Simulation summary

Crystal, Space group, Method, Remark, Mixing energy relative to LaInO3 and LaGaO3 in the Pnma structure [meV/atom]
La4InGa3O12, P-1, B3PW91, doubtful: it includes the strain energy of another functional's geometry, 15.36
La2InGaO6, P21/c, B3PW91, doubtful: it includes the strain energy of another functional's geometry, 13.92